First-principles data

| crystal | symmetry | system | method | remark | result |
|---|---|---|---|---|---|
| a 3-atom Rh cluster on Cu(100) | - | unreacted with the surface | RPBE | the same calculation in r2SCAN+rVV10 missed its lab check | energy of the heaped or upright form less the flat-lying form 1.52 eV |
| tetragonal Cu4RbSe3 | P4/mmm | geometry optimized at the r²SCAN level | r2SCAN + SOC + Boltzmann transport with a constant mean free path | the same calculation in r2SCAN missed its lab check; so anisotropic that a polycrystal's value can lie far from the mean | 295 K ordinary Hall coeff. (low field, B along a, − for electrons, + for holes) 14.5 ×10⁻¹⁰ m³/C; RH (ordinary, B → 0, B ∥ c, T = 295 K, negative if electron-like) 7.44 ×10⁻¹⁰ m³/C; orientationally averaged weak-field ordinary Hall coefficient at 295 K 12.1 ×10⁻¹⁰ m³/C |
| cyclo[C(CHCH3)CHCHCHCH] adsorbed on Al-terminated RuAl(100) | - | - | detailed balance with unit sticking on rev-vdW-DF2 | this method missed its lab check on binding energies | log10 of the desorption rate constant in s⁻¹ at 200 °C -9.2; log10 of the desorption rate constant in s⁻¹ at 300 °C -4.4; log10 of the desorption rate constant in s⁻¹ at 400 °C -1.0 |
| gas-phase dissociative ionization e⁻ + AlMe3(OH2) → AlMe3⁺ + H2O + 2 e⁻ | - | - | ωB97M-V//ωB97X-D3(BJ) | not checked against measurements | thermochemical onset at 0 K 9.55 eV |
| H-terminated Si0.75Ge0.25(001)-(2×1) apart from the reaction site, pseudomorphically strained to Si (−1.0%) | - | reaction Cl* + H* → HCl(g) (recombinative desorption) at the two atoms of one dimer (Si-Cl and Si-H), A = 2.36 nm² per surface cell | HSE06-D3(BJ)//r2SCAN+rVV10 | r2SCAN+rVV10 missed its lab check on barriers; one random arrangement of the alloy; the saddle may be that of another motion | activation energy Ea 2.71 eV; reverse barrier from the adsorbed products 0.01 eV; overall energy barrier including desorption (largest rise from any state to a later one) 2.98 eV |
| otherwise H-terminated Ge(110) | - | band of the scissor of SiH2 bonded to Ge and Si (one mode per cell) at the reacting site after the step Si2H6(g) → Si2H5* + H* (at two bonded surface atoms (bare Ge and bare Ge)), in-plane cell area of 1.4 nm² | PBEsol | not checked against measurements; the product may have lower forms | IR intensity per cell from the dynamic dipole normal to the surface 6.3 km/mol |
| CH3Cl on Si-terminated tetragonal WSi2(112) | - | - | optB88-vdW//rev-vdW-DF2 | the same calculation in rev-vdW-DF2 missed its lab check | energy of adsorption (negative = exothermic) -0.40 eV; formation energy relative to CH4(g), HCl(g) and H2(g) 0.43 eV |
| bixbyite In2O3 | - | Rh-for-In substitution, lattice site of multiplicity 8 and Wyckoff letter a, bonded to 6 O, bond lengths averaging 2.18 Å | HSE06 | a charge may not be stable; the carriers may be the host's own | highest stable defect charge state 4 e |
| beta-N4Si3 | - | N-on-Si antisite, charge -2, C1 symmetry, atom: the defect's N, with 2 N as neighbours | r2SCAN | the defect has a further local mode, which wasn't calculated | bond angle N-N-N 117 degrees |
| amorphous TiO2 with 4.1 OH/nm² | - | tricarbonyl(trimethylenemethane)ruthenium adsorbed on a full inhibitor layer of (dimethylamino)trimethylsilane (bound by SiMe3(NMe2) + H* → SiC3H9* + C2H7N; 3.4 per nm²), less one molecule per cell,, A = 1.46 nm² per cell | rev-vdW-DF2//r2SCAN+rVV10 | not checked against measurements; one patch of a glass that a learned potential made | molecular E_ads, negative for exothermic adsorption -0.52 eV |
| amorphous InGaZnO4 (cooled at 270 K/ps) | - | Zn atom (bonded to 4 O; 3.51 Å from the defect) at an O vacancy holding two H (charge 0; as two H on metals; the missing O was bonded to 2 In and 1 Ga; nearest metals Ga at 1.8 Å, In at 2.3 Å, Zn at 2.8 Å, In at 2.9 Å and Zn at 3.5 Å) | r2SCAN | not checked against measurements; a learned potential made the glass; includes a lasting rearrangement of the glass; with the core hole its sign may differ | initial-state Zn 1s binding energy relative to the average for zinc in the defect-free film -0.35 eV; defect-induced initial-state shift in the Zn 1s binding energy of the same atom -0.16 eV |
| polar orthorhombic (Pca21) HfO2 with La on 6.25% of the cation sites and compensating vacancies on 1.56% of the O sites | - | (001) film at -1% biaxial strain, one quasi-random Hf30La2O63 cell | r2SCAN+rVV10 | not checked against measurements | computed band gap Eg (counting any defect levels) 4.01 eV |
| crystalline Si3Ge (P-4m2) with 3.8×10²⁰ cm⁻³ of Ga impurities at 3.12% Ge-site occupancy | - | ordered alloy, neutral dopants in a periodic supercell, undoped r2SCAN lattice parameters, without SOC | r2SCAN | not checked against measurements | v_doped/v_undoped (band velocity at the Fermi surface, supercell folding corrected) 0.98; unfolded spectral weight at the Fermi level 93 %; relative Ga weight in the band's Fermi-surface states 3.6 %; contribution of the replaced host atom to the band at the Fermi surface before doping 1.1 % |
| amorphous 2:3:1 indium-gallium-zinc oxide | - | O atom (neighbours Ga at 1.89 Å (which has 4 O), In at 2.22 Å (4 O), In at 2.27 Å (5 O), In at 2.41 Å (5 O); 3.0 Å from the defect) at an O vacancy (charge +1; the missing O was bonded to 3 In; nearest metals In at 2.0 Å, In at 2.1 Å, In at 2.5 Å, Zn at 3.4 Å and Ga at 3.5 Å) | r2SCAN | a learned potential made the glass; this form is never the stable one in HSE06 | integrated s spin density within the atom's PAW sphere 0.010 electrons; spin-up minus spin-down p occupancy of the atom's PAW sphere 0.067 electrons |
| Ni3Si | Pm-3m | H migration by the interstitial mechanism, at the highest saddle for diffusion in three dimensions, H next to 2 Ni and 1 Si | r2SCAN | - | d_min(H-Ni) 1.52 Å; d_min(H-Si) 1.77 Å; distance between the H atom and the closest Ni site of the perfect lattice 1.40 Å; site-to-site distance d for the H jump 2.44 Å |
| AlH(CH3)Cl adsorbed on Al/Co-terminated CoAl(110) | - | - | rev-vdW-DF2 | this method missed its lab check on binding energies; some starts fell apart, so it may be short-lived | adsorption Gibbs free energy ΔG_ads(T, p) at T = 200 °C and p = 10 Pa, harmonic approximation -1.42 eV; adsorption Gibbs free energy ΔG_ads(T, p) at T = 300 °C and p = 10 Pa, harmonic approximation -1.16 eV; adsorption Gibbs free energy ΔG_ads(T, p) at T = 400 °C and p = 10 Pa, harmonic approximation -0.90 eV |
| AlN(0001) slab with a mixed top termination of 75% Al–NH2 and 25% Al–NH3 | - | F atom (in HF, which has no bond to the surface; bonded to H; donating an H bond to F) of reacted F2 (split into HF (with H from the slab, with no bond to the surface) and F (on Al)), θ = 1.00 nm⁻² | PBEsol ΔSCF on r2SCAN+rVV10 geometries | its lab check passed, but had no case like this; the slab has an unscreened polarization field; the slab's own field lowers the top's lines by roughly 0.55 eV against the substrate's; other products may be lower | F 1s binding energy (referenced to the vacuum level of the adsorbate-free surface, calibrated to one measured line) 690.59 eV |
| a free-standing (001) film of 6 cation layers cut from polar orthorhombic (Pca21) ZrO2 | - | polar axis c, with 1 × (O replaced by N on the positive face and H⁺ added on the negative face) per 27 Å² cell | r2SCAN on r2SCAN+rVV10 geometries | not checked against measurements; rough, as the bare film leaves this phase | E(modified film + released H2O) − E(bare film + consumed NH3), per pair of charges added to the faces 2.420 eV |
| Hf-doped anatase TiO2 (1 Hf replacing Ti per 8 f.u.) | - | (101) film at +2% biaxial strain, space group P1, the ideal anatase cell's axes | r2SCAN+rVV10 | this method missed its lab check; the cell is polar, so this may be a frozen ferroelectric's response; r2SCAN+rVV10 missed a lab check of how strain shifts anatase's soft mode | polar soft-mode frequency ωSM along a 111 cm⁻¹; frequency of the b-polarised soft phonon 85 cm⁻¹; soft TO mode frequency for E ∥ c 292 cm⁻¹; soft-mode fraction of the ionic dielectric constant along a 0.23; soft-mode fraction of the ionic dielectric constant along b 0.15; relative contribution of the soft mode to the lattice dielectric constant along c 0.21 |
| La-doped wurtzite Al0.75Sc0.25N with La on 16.7% of cation sites | - | (0001) film, biaxial strain ε = +2%, one Al28Sc12La8N48 quasirandom cell, lowest-lying unconstrained +P to −P path found, 48 f.u. | HSE06 on r2SCAN+rVV10 geometries | - | computed band gap Eg (at the transition state) 3.29 eV |
| F at the Σ3 (112)[1-10] symmetric tilt grain boundary in bcc W | - | one solute atom per 0.74 nm² | RPBE | only its sign in r2SCAN was checked against measurements | change in ideal work of separation per segregant atom, Rice-Wang thermodynamic model, segregant at its most favourable site on either fracture surface (negative if embrittling) -5.85 eV |
| the aqueous cleavage of the Si-O bond of Si(OH)F2-OSi(OH)3 (a cluster model of SiO2) by HF2⁻ with NH4⁺ | - | 3 further explicit waters, etchant at 1 mol/L, its parts already together, associative path | LC-ωPBE-D3(BJ)/SMD//B3LYP-D4 | this method missed its lab check; in ωB97M-V/SMD it lies below a neighboring minimum, so is no barrier from that side | ΔG‡ for H transfer via TS3 measured from the separated reactants at 25 °C -1.1 kJ mol⁻¹ |
| amorphous In-Ga-Zn oxide (In:Ga:Zn = 3:1:1) | - | O atom (bonded to 2 In and 1 Ga; 2.47 Å from the defect) at interstitial H (charge +1; as a hydroxyl; nearest metals Ga at 2.6 Å, In at 2.6 Å, In at 2.6 Å, In at 3.0 Å and Zn at 3.2 Å) | r2SCAN | not checked against measurements; a learned potential made the glass; without the cell's charged background, about 0.2 eV higher per unit of positive charge; with the core hole its sign may differ | initial-state O 1s binding energy relative to the average for oxygen in the defect-free film 0.37 eV; defect-induced initial-state shift in the O 1s binding energy of the same atom 0.08 eV |
| gaseous SeMeCl | - | name: chloro(methyl)selenium | ωB97M-V//ωB97X-D3(BJ) | - | Se 4p component of the MO emptied upon vertical ionization 80 %; Cl 3p component of the MO emptied upon vertical ionization 16 %; RMS radius of the orbital vacated by vertical ionization 1.6 Å |